When the recoil ejection of Hf from the surface of rearranged form of bare monoclinic HfO2(001) (kick along the outward normal to the Hf atom, which has 5 Hf-O bonds to the surface and lies 0.92 Å below the highest atom, 1.06 nm² cell at 0 K) is calculated with r2SCAN meta-GGA (remark: not checked against measurements), the frozen-atom removal energy (to take neutral Hf far away with every atom frozen) is 23.26 eV.
When the reaction [C4H9O3P]H* + Hf(NEtMe)4 → [C4H9O3P]Hf(NEtMe)3* + HNEtMe (Hf(NEtMe)4 = tetrakis(ethylmethylamido)hafnium) at a full inhibitor layer of butylphosphonic acid (bound by BuPO3H2 + OH* → PC4H10O3* + H2O; 3.4 per nm²), less one molecule per cell, on amorphous SiO2 with 4.1 OH per nm² (1.45 nm² cell, gas at 10 Pa) is calculated with transition-state theory on r²SCAN+rVV10 (remark: not checked against measurements; a chelated product may be lower; an upper limit; one patch of a glass that a learned potential made; the slab has a lower form; with estimated vibrations), the log10 of the net rate per site in s⁻¹, ignoring competing reactions (150 °C) is 4.1, the log10 of the net rate per site in s⁻¹, ignoring competing reactions (250 °C) is 4.1 and the log10 of the net rate per site in s⁻¹, ignoring competing reactions (350 °C) is 4.0.
When the O-N pair (O_i–N_i) in 4H-carborundum (P63mc) (4H polytype, charge -1, Cs symmetry, local vibrational mode: the 5th highest of 5, in a phonon gap) is calculated with r2SCAN meta-GGA, the share of the mode's kinetic energy (on the defect's O) is 0.06.
We ran r²SCAN+rVV10 on SiH4 adsorbed on clean Si0.5Ge0.5(100)-p(2×2) with buckled dimers (1.22 nm² cell) (remark: one random arrangement of the alloy) and found that its change in the cell's dipole moment on adsorption (positive if its positive end points outward) is 0.24 e Å, its zero-point correction to the adsorption energy is 0.03 eV and its harmonic entropy of adsorption (250 °C, 1 bar) is -122 J/(mol K).
We ran r²SCAN+rVV10 on the reaction Y* + 3 F* + H(Me2amd)(g) → Y vacancy + YF2(Me2amd)(g) + HF(g) (Me2amd = N,N'-dimethylacetamidinate) at a top Y atom (originally bonded to 8 F) on YF3(010) (1.66 nm² cell) (remark: this method missed its lab check on which materials etch) and found that its overall reaction energy per atom removed is 6.55 eV.
When cubic antiperovskite Ca3AuN (r2SCAN structure) is calculated with r²SCAN with spin–orbit coupling + Boltzmann transport with a constant relaxation time (remark: the same calculation in r2SCAN missed its lab check on Hall coefficients for a constant mean free path; the mean Hall coefficient's sign depends on the scattering that is assumed), the ordinary weak-field Hall coefficient at 295 K (negative if electron-like) is 3.40 ×10⁻¹⁰ m³/C.
We ran DD-PBE0 on HSE06 geometries on a vacancy of Ga in zinc-blende GaP (F-43m) (charge -1, spin 1, about C3v symmetry, nucleus: Ga with 4 P at 2.34 to 2.37 Å, 2.34 Å from the atom with the most spin, mean of 3 alike) and found that its net spin on the atom (in its Voronoi cell) is 0.007 electrons.
When Ru on Hf's site in 1T-HfS2 (P-3m1) is calculated with r²SCAN+rVV10, the distance from the Ru atom to its nearest neighbour, S (charge -2) is 2.44 Å and the displacement of the Ru atom from the lattice site (charge -2) is 0.19 Å.
When the fcc Cu(111) / Pnma Ru2Si(010) junction (listed from the bottom up, matched at 20:3 surface cells, strained by up to 1.8%, each crystal's close-packed rows turned from the last one's by 2°) is calculated with PBEsol + Landauer transport (remark: the same calculation in r2SCAN missed its lab check on sharp joins of pure metals; an idealized interface), the specific resistance is 1.21 fΩ m², the mean electron reflection probability (incident from the lower Cu) is 61.1 %, the mean electron reflection probability (incident from the upper Ru2Si) is 43.3 % and the Landauer conductance per area is 0.4330 ×10¹⁵ S/m².
We ran DD-RSH-CAM on a P-on-Sc substitution (P_Sc) in ScAl7N8 (Cm) (an ordered alloy) and found that its distance from the P atom to its nearest neighbour, N (charge +2) is 1.68 Å, its displacement of the P atom from the lattice site (charge +2) is 0.05 Å, its distance from the P atom to its nearest neighbour, N (charge 0) is 1.75 Å and its displacement of the P atom from the lattice site (charge 0) is 0.05 Å.
When the reaction MoCl4* + SiCl3* → MoCl3* + SiCl4* on Si-terminated hexagonal MoSi2(10-11) is calculated with rev-vdW-DF2 (remark: this method missed its lab check; the surface itself rearranges; only an estimate, as no saddle converged; further bonds break past the saddle), the activation barrier from the separately adsorbed reactants is 0.30 eV.
We ran RPBE on r²SCAN geometries on a Fe-on-Cu substitution (Fe_Cu) in copper dialuminide (I4/mcm) (remark: not checked against measurements) and found that its solution energy (against bulk Fe and bulk Cu) is -0.14 eV.
When polar orthorhombic (Pca21) ZrO2 with Al on 6.25% of the cation sites, Ge on 3.12% of the cation sites and compensating vacancies on 1.56% of the O sites (stress-free, one quasi-random Zr29Al2GeO63 cell, uniform polarization reversal with oxygen crossing the cation planes, through Pbcm) is calculated with r²SCAN+rVV10 (remark: the polar phase is strongly distorted), the mean travel of the anions relative to the cations is 0.865 Å and the effective charge of an anion over its travel is -2.01 e.
We ran r²SCAN+rVV10//rev-vdW-DF2 on the surface dissociation step CH3C* + * → CH2C* + H* on N/Ti-terminated TiN(100) (remark: the same calculation in rev-vdW-DF2 missed its lab check; the saddle has no imaginary mode on a rigid slab) and found that its activation barrier from the adsorbed reactant is 0.96 eV.
We ran ωB97X-D3(BJ) on gaseous WBr2 (name: tungsten dibromide) and found that its Hirshfeld charge on the W atom is 0.33 e, its Hirshfeld charge on each Br atom is -0.16 e, its Hirshfeld spin population on the W atom is 3.74 and its Hirshfeld spin population on each Br atom is 0.13.
We ran RPBE//rev-vdW-DF2 on the splitting of adsorbed RuF into ruthenium and fluorine adatoms on the (0001) face of ruthenium already covered with 11.8 oxygen atoms per square nanometer (1.02 nm² cell) (remark: the top lies below the separated reactants or products) and found that its activation barrier from the adsorbed reactant is 1.15 eV and its energy of the transition state less that on the clean surface, both relative to the gas is 0.84 eV.